Simulation summary

Crystal & Case & Theory & Remark & Eb(solute–V_Zr), neighbouring pair, positive for attraction [eV] & Ea(vacancy hop) − Ea(Zr self-hop), from barrier difference minus vacancy binding [eV] \\
\hline
La on Zr's site in amorphous Zr41Si11N48 & mean over sites & PBEsol on r2SCAN geometries & not checked against measurements; a learned potential made the glass; some hops differ from the host atom's; sites were chosen for an easy hop of the host's atom & 0.22 & -1.49 \\